First-principles data

cubic CrCo7 (Fm-3m, No. 225), neutral Co-site vacancy (next to 12 Co), 32-atom cell, Cr-rich growth conditions by PET-OMat-S (machine-learned potential) => defect formation energy 1.93 eV
tetragonal Ca2PdZn7 (P-4m2, No. 115), neutral B interstitial, 30-atom supercell, elemental reference states by PBEsol (remark: doubtful) => defect formation energy 1.34 eV
PbN2S2 (P212121), neutral S-on-Pb antisite, 40-atom cell, from the pure elements by MACE-MPA-0 (machine-learned potential) (remark: doubtful: it includes the strain energy of another functional's geometry) => defect formation energy 1.60 eV
monoclinic Cu6Zn6In (C2/m, No. 12), neutral Cu-on-Zn antisite (site 3 of 3), 26-atom supercell, elemental reference states by MACE-MPA-0 (machine-learned potential) => defect formation energy 0.22 eV
tetragonal La2Au3AgAl4 (P-4m2, No. 115), neutral Ag-on-Au antisite (5-fold site), 30-atom supercell, elemental reference states by r2SCAN => defect formation energy 1.31 eV
tetragonal Hf2GaBi3 (P-4m2, No. 115), neutral Bi-site vacancy (5-fold site), 24-atom supercell, elemental reference states by HSE06 (remark: doubtful: it includes the strain energy of another functional's geometry) => defect formation energy 2.50 eV
tetragonal TiTaCu (P4/nmm, No. 129), neutral C interstitial, 24-atom supercell, elemental reference states by HSE06 (remark: doubtful: it includes the strain energy of another functional's geometry) => defect formation energy -1.42 eV
BaSrZnWO6 (F-43m), neutral Ba vacancy, 40-atom cell, from the pure elements by r2SCAN => defect formation energy 9.89 eV
trigonal Sr6RhPt (P-31c, No. 163), neutral Pt-site vacancy, 32-atom supercell, elemental reference states by PET-OMAD-S (machine-learned potential) => defect formation energy 1.69 eV
tetragonal CdGa2O4 (cadmium gallium oxide) (P-42m, No. 111), neutral H interstitial, 28-atom supercell, elemental reference states by HSE06 (remark: doubtful: it includes the strain energy of another functional's geometry) => defect formation energy 0.62 eV
triclinic Hg3As2Cl2 (P-1, No. 2), neutral As-site vacancy, 35-atom supercell, elemental reference states by rVV10 => defect formation energy 1.07 eV
monoclinic LaY5As6 (C2/m, No. 12), neutral La-on-Y antisite (site 3 of 3), 36-atom supercell, elemental reference states by r2SCAN => defect formation energy 0.18 eV
trigonal CoNiCu2 (P3m1, No. 156), neutral Co-site vacancy, 36-atom supercell, elemental reference states by PBEsol => defect formation energy 1.66 eV
CdAl4P4Se (R3m), neutral P vacancy (site 2 of 4), 40-atom cell, from the pure elements by r²SCAN+D3(BJ)-ATM (remark: doubtful: it includes the strain energy of another functional's geometry) => defect formation energy 4.66 eV
orthorhombic Lu5Ga3O (Fmmm, No. 69), neutral Lu-site vacancy (4-fold site), 36-atom supercell, elemental reference states by r²SCAN+rVV10 => defect formation energy 2.73 eV
tetragonal Ru3IrCu2Al6 (P4mm, No. 99), neutral Al-site vacancy (site 5 of 6), 48-atom supercell, elemental reference states by PBEsol => defect formation energy 1.39 eV